Simulation summary

compound, symmetry, case, experimental value, functional, result
Ag-Al compound Ag₇Al₃, P1, -, -, DFT-HSE06, "near-Fermi-level density of states (DOS, window half-width ≈ 0.4 eV) 0.221 states/eV per atom"
C40 Si₂Ti(112̄0) surface, -, film thickness 6.2 Å, Si2Ti (Fddd): work function 4 eV, DFT-HSE06, workfunction 4.08 eV